DFT results

crystal	symmetry	system	functional	mean atomic volume [Å³ per atom]
monoclinic BiNb2TaO10	Cm, monoclinic	under 8 GPa pressure	PBEsol	13